* Ir(acac)3(ads) → Ir(CH3C(O)CC(CH3)O)(acac)2(ads) + H(ads) on Zn-precovered Ir(111) (15.5 Zn/nm²), 1.61 nm² cell, acac: acetylacetonate: harmonic transition-state theory on optB88-vdW//rev-vdW-DF2 (remark: the same calculation in rev-vdW-DF2 missed its lab check on clean surfaces' barriers; the barrier may be too high, as the path starts above the reactants' lowest state; may be too fast, as any rise to the separated fragments isn't counted) log10 of the forward rate constant in s⁻¹ (200 °C) -12.8, log10 of the forward rate constant in s⁻¹ (300 °C) -8.7, log10 of the forward rate constant in s⁻¹ (400 °C) -5.8, log10 of the reaction probability per collision from the gas (300 °C) -21.3
* RuF5* → RuF4* + F* on Ru(0001) precovered with 7.9 CO/nm², supercell area of 1.02 nm²: harmonic transition-state theory on RPBE//rev-vdW-DF2 (remark: may be too fast, as any rise to the separated fragments isn't counted) log10 of the forward rate constant in s⁻¹ (200 °C) 11.8, log10 of the forward rate constant in s⁻¹ (300 °C) 12.1, log10 of the forward rate constant in s⁻¹ (400 °C) 12.3, log10 of the reaction probability per collision from the gas (300 °C, if the layer doesn't block it) -1.3
* reaction of adsorbed H2O with adsorbed oxygen to form 2 adsorbed OH on Rh(111) carrying 11.9 preadsorbed O atoms per nm², supercell area of 1.01 nm²: harmonic transition-state theory on RPBE//rev-vdW-DF2 (remark: the layer rearranges into a higher form than its reference, and a lower one may exist) log10 of the forward rate constant in s⁻¹ (200 °C, per site at unit coverages) 3.9, log10 of the forward rate constant in s⁻¹ (300 °C, per site at unit coverages) 5.3, log10 of the forward rate constant in s⁻¹ (400 °C, per site at unit coverages) 6.3, log10 of the backward rate constant in s⁻¹ (300 °C, per site at unit coverages) 12.7